Computed values

We ran r2SCAN+rVV10 shifted to the HSE06 gap on B6H10 (#36) and found that its absorption threshold for vertical transitions at α = 1 μm⁻¹ is 5.00 eV, its computed absorption onset energy minus bandgap is 0.23 eV, its absorption threshold for vertical transitions at α = 10 μm⁻¹ is 5.11 eV, its α_dir(589 nm) is 0.00 per μm and its theoretical maximum power conversion efficiency of a 0.5 μm thick solar cell from direct absorption is 0.0 %. When PbGe(BO3)2 (R-3) is calculated with r2SCAN shifted to the HSE06 gap with spin–orbit coupling, the absorption threshold for vertical transitions at α = 1 μm⁻¹ is 5.47 eV, the computed absorption onset energy minus bandgap is 0.22 eV, the absorption threshold for vertical transitions at α = 10 μm⁻¹ is 5.47 eV, the α_dir(589 nm) is 0.00 per μm and the theoretical maximum power conversion efficiency of a 0.5 μm thick solar cell from direct absorption is 0.0 %.